| Crystal | Space group | System | Theory | Density of states N(E) averaged over approximately EF ± 0.2 eV [states/eV per atom] | Strain energy per atom [meV per atom] | Average in-plane stress (tensile positive) [GPa] |
|---|---|---|---|---|---|---|
| As2Sc2Se2Zr | Pmmm, no. 47 | +1% biaxial strain parallel to (001) | LDA | 0.383 | 3.074 | 2.385 |